Calculated properties

Within r2SCAN, an O atom (bonded to 3 Zn at 1.87 to 1.90 Å) in a-GaZnO (Ga:Zn = 1:5) (undefected host, quenched structure no. 3) (remark: such values missed their lab check; a learned potential made the glass) is found to have an electric quadrupole coupling constant C_Q of the O-17 nucleus of 2.65 MHz and an electric field gradient asymmetry parameter of 0.37.

Within r2SCAN, an O atom (bonded to 1 In, 1 Ga and 1 Zn; 3.51 Å from the defect) at an O vacancy (charge +2; the missing O was bonded to 1 In and 2 Ga; nearest metals Ga at 1.9 Å, Ga at 2.1 Å, In at 2.1 Å, In at 3.3 Å and Ga at 3.5 Å) in amorphous In-Ga-Zn-O (In:Ga:Zn = 3:2:1) (remark: such values missed their lab check; a learned potential made the glass; includes a lasting rearrangement of the glass) is found to have an electric quadrupole coupling constant C_Q of the O-17 nucleus of 3.38 MHz and an electric field gradient asymmetry parameter of 0.64.

Within LAK on r2SCAN geometries, an O atom (bonded to 1 In, 1 Ga and 1 Zn; 3.72 Å from the defect) at interstitial H (charge -1; as a hydroxyl; nearest metals In at 2.5 Å, In at 2.5 Å, Zn at 2.9 Å, In at 2.9 Å and Zn at 3.0 Å) in amorphous In-Ga-Zn-O (In:Ga:Zn = 2:1:3) (remark: such values missed their lab check; a learned potential made the glass; metals trap two of the electrons, and in HSE06 such forms are almost never as stable as charge +1; includes a lasting rearrangement of the glass) is found to have an electric quadrupole coupling constant C_Q of the O-17 nucleus of 3.88 MHz.

An O atom (bonded to 4 Zn; 3.08 Å from the defect) at an O vacancy (charge +2; the missing O was bonded to 1 In and 3 Zn; nearest metals Zn at 2.2 Å, Zn at 2.2 Å, In at 2.6 Å, Zn at 2.6 Å and Zn at 3.5 Å) in a-InZnO (In:Zn = 1:3) was studied in LAK on r2SCAN geometries (remark: such values missed their lab check; a learned potential made the glass), where its electric quadrupole coupling constant C_Q of the O-17 nucleus equals 3.05 MHz.

An O atom (bonded to 3 Ga and 1 Zn; 2.73 Å from the defect) at interstitial H (charge -1; as H on metal; nearest metals Ga at 1.7 Å, Ga at 1.9 Å, Ga at 2.7 Å, Ga at 3.3 Å and Ga at 3.4 Å) in a-GaZnO (Ga:Zn = 5:1) was studied in r2SCAN (remark: such values missed their lab check; a learned potential made the glass; usually not the lowest form at this charge), where its electric quadrupole coupling constant C_Q of the O-17 nucleus equals 3.44 MHz and its electric field gradient asymmetry parameter equals 0.45.

An O atom (bonded to 1 In, 1 Ga and 1 Zn; 3.11 Å from the defect) at an O vacancy with one H 2.4 Å away (charge -1; as H on metal; the missing O was bonded to 2 In, 1 Ga and 1 Zn; the metals nearest to the vacant site are In at 1.7 Å, Ga at 1.9 Å, Zn at 2.3 Å, In at 2.6 Å and Zn at 3.4 Å) in amorphous In-Ga-Zn-O (In:Ga:Zn = 1:3:6) was studied in HSE06 on r2SCAN geometries (remark: such values missed their lab check; a learned potential made the glass; it may ionize in a larger cell; metals trap two of the electrons, and in HSE06 such forms are almost never as stable as charge +1), where its electric quadrupole coupling constant C_Q of the O-17 nucleus equals 5.20 MHz.

An O atom (bonded to 3 In at 2.05 to 2.21 Å) in a-InZnO (In:Zn = 1:1) (undefected host, quenched structure no. 7) was studied in HSE06 on r2SCAN geometries (remark: such values missed their lab check; a learned potential made the glass), where its electric quadrupole coupling constant C_Q of the O-17 nucleus equals 5.41 MHz.

Within HSE06 on r2SCAN geometries, an O atom (bonded to 4 In; 2.41 Å from the defect) at an O vacancy holding one H (charge +1; as H on metal; the missing O was bonded to 4 In; nearest metals In at 2.0 Å, In at 2.3 Å, In at 2.4 Å, In at 2.5 Å and In at 3.3 Å) in a-InGaO (In:Ga = 2:1) (remark: such values missed their lab check; a learned potential made the glass; includes a lasting rearrangement of the glass) is found to have an electric quadrupole coupling constant C_Q of the O-17 nucleus of 2.31 MHz.

An O atom (bonded to 2 Ga and 2 Zn; to 1 Ga and 2 Zn without the defect; 3.30 Å from the defect) at interstitial H (charge +1; as a hydroxyl; nearest metals Ga at 2.3 Å, In at 2.5 Å, In at 2.5 Å, Ga at 2.6 Å and Ga at 2.8 Å) in amorphous In-Ga-Zn-O (In:Ga:Zn = 1:4:1) was studied in HSE06 on r2SCAN geometries (remark: such values missed their lab check; a learned potential made the glass; the sign means little, as η is near 1), where its electric quadrupole coupling constant C_Q of the O-17 nucleus equals -3.29 MHz.

Within LAK on r2SCAN geometries, an O atom (neighbours Zn at 1.88 Å (which has 4 O), Zn at 1.96 Å (3 O), Ga at 1.98 Å (6 O), Zn at 2.09 Å (4 O); 2.62 Å from the defect) at interstitial H (charge -1; as H on metal; nearest metals Zn at 1.6 Å, Zn at 1.8 Å, Zn at 2.9 Å, In at 3.3 Å and Ga at 3.5 Å) in amorphous In-Ga-Zn oxide (In:Ga:Zn = 1:2:1) (remark: such values missed their lab check; a learned potential made the glass; usually not the lowest form at this charge; includes a lasting rearrangement of the glass) is found to have an electric quadrupole coupling constant C_Q of the O-17 nucleus of 2.31 MHz and an electric field gradient asymmetry parameter of 0.38.

An O atom (bonded to 2 In and 1 Zn; 3.07 Å from the defect) at an O vacancy holding one H (charge -1; as H on metal; the missing O was bonded to 3 In and 1 Zn; nearest metals In at 1.9 Å, Zn at 2.2 Å, In at 2.3 Å, In at 2.5 Å and Ga at 3.2 Å) in amorphous In-Ga-Zn-O (In:Ga:Zn = 4:1:1) was studied in LAK on r2SCAN geometries (remark: such values missed their lab check; a learned potential made the glass; it may ionize in a larger cell; metals trap two of the electrons, and in HSE06 such forms are almost never as stable as charge +1), where its electric quadrupole coupling constant C_Q of the O-17 nucleus equals 5.00 MHz.

An O atom (bonded to 1 Ga and 2 Zn; 2.82 Å from the defect) at an O vacancy holding two H (charge 0; as two H on metals; the missing O was bonded to 2 Ga and 1 Zn; nearest metals Ga at 1.8 Å, Zn at 2.0 Å, Zn at 3.0 Å, Zn at 3.1 Å and Ga at 3.2 Å) in a-GaZnO (Ga:Zn = 1:1) was studied in r2SCAN (remark: such values missed their lab check; a learned potential made the glass; includes a lasting rearrangement of the glass), where its electric quadrupole coupling constant C_Q of the O-17 nucleus equals 4.11 MHz and its electric field gradient asymmetry parameter equals 0.60.

Within LAK on r2SCAN geometries, an O atom (bonded to 2 In and 1 Ga; 3.47 Å from the defect) at interstitial H (charge -1; as H on metal; nearest metals In at 1.8 Å, Zn at 2.7 Å, In at 2.9 Å, In at 3.3 Å and Ga at 3.3 Å) in amorphous In-Ga-Zn-O (In:Ga:Zn = 10:1:1) (remark: such values missed their lab check; a learned potential made the glass; the structure isn't a minimum in HSE06; usually not the lowest form at this charge) is found to have an electric quadrupole coupling constant C_Q of the O-17 nucleus of -4.68 MHz.

An O atom (bonded to 1 In and 2 Ga; 2.69 Å from the defect) at an O vacancy holding one H (charge -1; as H on metal; the missing O was bonded to 3 Ga; nearest metals Ga at 1.6 Å, In at 2.2 Å, Ga at 2.3 Å, Ga at 2.9 Å and Ga at 3.4 Å) in amorphous In-Ga oxide (In:Ga = 1:2) was studied in LAK on r2SCAN geometries (remark: such values missed their lab check; a learned potential made the glass; metals trap two of the electrons, and in HSE06 such forms are almost never as stable as charge +1; the sign means little, as η is near 1), where its electric quadrupole coupling constant C_Q of the O-17 nucleus equals -5.44 MHz.

An O atom (bonded to 2 In and 2 Zn at 2.06 to 2.17 Å) in amorphous In-Ga-Zn oxide (In:Ga:Zn = 5:1:6) (defect-free, quenched sample 6) was studied in r2SCAN (remark: such values missed their lab check; a learned potential made the glass), where its electric quadrupole coupling constant C_Q of the O-17 nucleus equals -1.94 MHz and its electric field gradient asymmetry parameter equals 0.82.

Within LAK on r2SCAN geometries, an O atom (bonded to 3 In; to 4 In without the defect; 2.51 Å from the defect) at an O vacancy (charge 0; the missing O was bonded to 3 In; nearest metals In at 1.7 Å, In at 1.8 Å, In at 2.1 Å, In at 3.5 Å and In at 3.8 Å) in a-InZnO (In:Zn = 5:1) (remark: such values missed their lab check; a learned potential made the glass; it may ionize in a larger cell) is found to have an electric quadrupole coupling constant C_Q of the O-17 nucleus of 3.06 MHz.

Within r2SCAN, an O atom (bonded to 1 In, 1 Ga and 1 Zn; 3.37 Å from the defect) at two interstitial H from a split H2 (charge 0; as one H on metal and a hydroxyl; the metals nearest to either H are Zn at 1.7 Å, Zn at 1.7 Å, Zn at 2.3 Å, Ga at 2.4 Å and Ga at 2.6 Å) in low-density amorphous InGaZnO$_{4}$ (5.53 g/cm³) (remark: such values missed their lab check; a learned potential made the glass) is found to have an electric quadrupole coupling constant C_Q of the O-17 nucleus of 4.80 MHz and an electric field gradient asymmetry parameter of 0.59.

An O atom (bonded to 3 Ga; 2.47 Å from the defect) at an O vacancy holding two H (charge +2; as one H on metal and a hydroxyl; the missing O was bonded to 3 Ga; nearest metals Ga at 1.9 Å, Ga at 2.3 Å, Ga at 2.5 Å, Ga at 2.7 Å and Ga at 2.9 Å) in am-Ga$_{2}$O$_{3}$ was studied in r2SCAN (remark: such values missed their lab check; a learned potential made the glass), where its electric quadrupole coupling constant C_Q of the O-17 nucleus equals 4.89 MHz and its electric field gradient asymmetry parameter equals 0.50.

An O atom (bonded to 3 Ga; 2.48 Å from the defect) at an O vacancy holding one H (charge -1; as H on metal; the missing O was bonded to 2 In and 2 Ga; nearest metals In at 1.6 Å, In at 2.1 Å, Ga at 2.2 Å, Ga at 2.3 Å and Zn at 3.4 Å) in amorphous In-Ga-Zn-O (In:Ga:Zn = 2:3:1) was studied in r2SCAN (remark: such values missed their lab check; a learned potential made the glass; metals trap two of the electrons, and in HSE06 such forms are almost never as stable as charge +1), where its electric quadrupole coupling constant C_Q of the O-17 nucleus equals 4.62 MHz and its electric field gradient asymmetry parameter equals 0.73.

Within HSE06 on r2SCAN geometries, an O atom (bonded to 3 Ga at 1.84 to 1.91 Å) in a-InGaO (In:Ga = 1:5) (undefected host, quenched structure no. 5) (remark: such values missed their lab check; a learned potential made the glass) is found to have an electric quadrupole coupling constant C_Q of the O-17 nucleus of 3.72 MHz.

Within r2SCAN, an O atom (bonded to 4 Zn at 1.91 to 2.22 Å) in a-InZnO (In:Zn = 1:5) (undefected host, quenched structure no. 3) (remark: such values missed their lab check; a learned potential made the glass) is found to have an electric quadrupole coupling constant C_Q of the O-17 nucleus of 2.25 MHz and an electric field gradient asymmetry parameter of 0.76.

An O atom (bonded to 2 In and 2 Ga at 1.89 to 2.32 Å) in amorphous In-Ga oxide (In:Ga = 3:1) (defect-free, quenched sample 6) was studied in r2SCAN (remark: such values missed their lab check; a learned potential made the glass; the sign means little, as η is near 1), where its electric quadrupole coupling constant C_Q of the O-17 nucleus equals -2.23 MHz and its electric field gradient asymmetry parameter equals 0.92.

Within r2SCAN, an O atom (bonded to 2 In and 2 Zn; 3.68 Å from the defect) at interstitial H (charge +1; as a hydroxyl; nearest metals Zn at 2.4 Å, Zn at 2.6 Å, In at 2.7 Å, In at 2.9 Å and In at 2.9 Å) in a-InZnO (In:Zn = 2:1) (remark: such values missed their lab check; a learned potential made the glass) is found to have an electric quadrupole coupling constant C_Q of the O-17 nucleus of 5.43 MHz and an electric field gradient asymmetry parameter of 0.71.

An O atom (bonded to 3 Ga; 3.03 Å from the defect) at interstitial H (charge -1; as a hydroxyl; nearest metals Ga at 2.4 Å, Zn at 2.5 Å, Zn at 2.6 Å, Zn at 2.6 Å and Ga at 2.7 Å) in a-GaZnO (Ga:Zn = 2:1) was studied in r2SCAN (remark: such values missed their lab check; a learned potential made the glass; metals trap two of the electrons; includes a lasting rearrangement of the glass), where its electric quadrupole coupling constant C_Q of the O-17 nucleus equals 5.72 MHz and its electric field gradient asymmetry parameter equals 0.25.

An O atom (bonded to 1 In, 1 Ga and 1 Zn; 3.60 Å from the defect) at an O vacancy with one H 3.2 Å away (charge -1; as H on metal; the missing O was bonded to 1 In, 1 Ga and 2 Zn; the metals nearest to the vacant site are Ga at 1.5 Å, In at 1.9 Å, Zn at 2.2 Å, In at 3.0 Å and In at 3.6 Å) in amorphous In-Ga-Zn-O (In:Ga:Zn = 2:1:2) was studied in LAK on r2SCAN geometries (remark: such values missed their lab check; a learned potential made the glass; metals trap two of the electrons, and in HSE06 such forms are almost never as stable as charge +1), where its electric quadrupole coupling constant C_Q of the O-17 nucleus equals 4.45 MHz.

Within HSE06 on r2SCAN geometries, an O atom (bonded to 1 In and 3 Zn; to 2 In and 2 Zn without the defect; 2.90 Å from the defect) at interstitial H (charge -1; as a hydroxyl; nearest metals Zn at 2.2 Å, Zn at 2.2 Å, Zn at 2.6 Å, In at 2.7 Å and In at 2.9 Å) in a-InZnO (In:Zn = 1:2) (remark: such values missed their lab check; a learned potential made the glass; it may ionize in a larger cell; metals trap two of the electrons, and in HSE06 such forms are almost never as stable as charge +1) is found to have an electric quadrupole coupling constant C_Q of the O-17 nucleus of 1.93 MHz.

An O atom (bonded to 2 In and 1 Ga at 1.81 to 2.10 Å) in amorphous In-Ga-Zn oxide (In:Ga:Zn = 3:1:1) (defect-free, quenched sample 8) was studied in r2SCAN (remark: such values missed their lab check; a learned potential made the glass), where its electric quadrupole coupling constant C_Q of the O-17 nucleus equals 6.15 MHz and its electric field gradient asymmetry parameter equals 0.26.

An O atom (bonded to 1 Ga and 2 Zn; 3.66 Å from the defect) at an O vacancy (charge 0; the missing O was bonded to 1 Ga and 3 Zn; nearest metals Zn at 1.5 Å, Ga at 1.7 Å, Zn at 2.2 Å, Zn at 2.2 Å and Zn at 3.3 Å) in amorphous Ga-Zn oxide (Ga:Zn = 1:2) was studied in HSE06 on r2SCAN geometries (remark: such values missed their lab check; a learned potential made the glass), where its electric quadrupole coupling constant C_Q of the O-17 nucleus equals 5.06 MHz.